Computed values

According to r2SCAN, TiVZn4(110) surface (P4/mmm) (3.8 Å thin film) (remark: doubtful) has a work function Φ of 4.18 eV.